[DFT (PBEsol)] Zr5Pb3 [P63/mcm], neutral Pb-on-Zr antisite (5-fold site), 32-atom cell, Pb-rich: formation energy = 1.30 eV
[TM] ScZnCrO4 [Imma, no. 74], neutral Sc-on-Zn antisite, 28 atoms per supercell (remark: doubtful: the moment doesn't fit the electron count, so bands are partly filled on this k-mesh): net spin moment of the cell = 5.828 μB, largest spin moment on one atom = 2.808 μB
[HSE03+SOC] TaRh2Ga [P4/mmm], (110) surface, 4.1 Å film: work function = 4.42 eV
[HSE06 hybrid DFT] Cs2ZnSi [Cmcm, no. 63], neutral Cs-site vacancy, 32 atoms per supercell: calculated widest gap near the Fermi level = 0.778 eV, largest spin moment on one atom = 0.061 μB
[r2SCAN meta-GGA] Pd2Te3 [R-3m, no. 166], neutral Te-site vacancy (6-fold site), 35 atoms per supercell: density of states within about 0.4 eV of the Fermi level = 0.542 states/eV per atom
[DFT (PBEsol)] La2Ir4ZnGe3 [P-4m2, no. 115], neutral La-site vacancy, 30 atoms per supercell, pure elements as reference: formation energy = 4.56 eV
[MACE-MPA-0 (machine-learned potential)] ordered Zr0.4Ti0.6C [R-3m, no. 166], neutral Ti-on-Zr antisite, 40 atoms per supercell, pure elements as reference: formation energy = 0.04 eV
[PET-OMat-S (machine-learned potential)] Rb2NaRhCl6 [P-3m1, no. 164]: lowest optical phonon at the zone centre (negative if imaginary) = 22.93 cm⁻¹